PET-OMAD-S (machine-learned potential) run on Sc3As2S (space group P-3m1, #164) finished: lowest optical phonon at the zone centre (negative if imaginary) = 123.3 cm⁻¹
HSE06 run on In4LaCd (space group P4/mmm, #123) finished: lowest optical phonon at the zone centre (negative if imaginary) = 40.55 cm⁻¹